Simulation summary

Crystal  System  Method  Remark  Result
Si0.5Ge0.5(100)(2×1) with two H per dimer (one on each atom)  etch step (*Ge)2(*SiH)Ge• + SF4(g) → (*Ge)2(*SiH)GeF + SF3(g) (the dangling bond taking F from SF4), periodic slab with a lateral area of 1.22 nm²  r2SCAN+rVV10  one random arrangement of the alloy  change in the cell's outward dipole (at the transition state, from the surface before the step) -0.46 e Å; Hirshfeld charge of the reacting Ge atom (at the transition state) 0.10 e; Hirshfeld charge of the reacting S atom (at the transition state) 0.41 e; Hirshfeld charge of the reacting F atom (at the transition state) -0.19 e
amorphous SiO2 with a surface OH density of 4.1 nm⁻²  reaction O-H* + O-Si(OH)3* → (O)2Si(OH)2* + H2O (condensation; following O-H* + SiCl4 → O-SiCl3* + HCl and then O-SiCl3* + H2O → O-SiCl2(OH)* + HCl and then O-SiCl2(OH)* + H2O → O-SiCl(OH)2* + HCl and then O-SiCl(OH)2* + H2O → O-Si(OH)3* + HCl; the grafted Si is bonded to one O of the surface), periodic cell with a 1.45 nm² cross section  r2SCAN+rVV10  one patch of a glass that a learned potential made  change in the cell's outward dipole (after the step, with any gaseous product gone, from the surface before the step) -0.38 e Å
hydrogen-terminated silicon (110) with one Si-H bond per top-layer atom  etch step (*Si)(*SiH)Si(OH)2 + HF(g) → (*SiH)SiF(OH)2 + *SiH (HF breaking the Si-Si back bond; once the site has reacted with 1 H2O), periodic slab with a lateral area of 1.25 nm²  r2SCAN+rVV10  -  change in the cell's outward dipole (at the transition state, from the surface before the step) -0.04 e Å; Hirshfeld charge of the reacting F atom (at the transition state) -0.10 e; Hirshfeld charge of the reacting H atom (at the transition state) 0.09 e; change in the cell's outward dipole (with the products adsorbed, from the surface before the step) 0.00 e Å
β-Si3N4(0001) with 6.0 NH2 and 6.0 NH per nm²  etch step (*N)2(*NH)Si(CH3) + H2O(g) → (*N)2(*NH)Si(OH) + CH4(g) (H2O replacing CH3), 1.50 nm² cell  r2SCAN+rVV10  the saddle may be that of another motion  change in the cell's outward dipole (at the transition state, from the surface before the step) -0.75 e Å
amorphous Al2O3 with no adsorbates or capping groups  etch step CHF3(g) → CF2 (near the surface, with no covalent bond to it) + F (on 1 Al) + H (on 1 O) (CHF3 breaking its C-F bond), periodic slab with a lateral area of 1.11 nm²  r2SCAN+rVV10  one patch of a glass that a learned potential made; other bonds change too  change in the cell's outward dipole (at the transition state, from the surface before the step) 0.34 e Å
(10-10)-oriented GaN with one Ga–NH2 bond per surface Ga and one N–H bond per surface N  etch step *Ga + *NH2 + HF(g) → *Ga-F + NH3(g) (HF turning NH2 into NH3; once the site has reacted with 1 HF), periodic slab with a lateral area of 0.99 nm²  r2SCAN+rVV10  the saddle covers only a later part of the step; the saddle may be that of another motion  change in the cell's outward dipole (at the transition state, from the surface before the step) -0.47 e Å
hydroxylated MgO(111) surface carrying 13.1 bridging OH groups per nm²  etch step *Mg + *OH + HF(g) → *Mg-F + H2O(g) (HF turning OH into H2O), periodic slab with a lateral area of 0.91 nm²  r2SCAN+rVV10  the saddle may be that of another motion  change in the cell's outward dipole (at the transition state, from the surface before the step) -0.96 e Å
fluorinated β-Ga2O3(010), with 2.9 terminal F and 8.7 bridging F per nm²  etch step HCl(g) → Cl (on 1 Ga) + H (on 1 O) (HCl splitting its H-Cl bond, starting over Ga and O), 1.37 nm² cell  r2SCAN+rVV10  the surface is metastable, as it has a lower form  change in the cell's outward dipole (with the products adsorbed, from the surface before the step) -0.03 e Å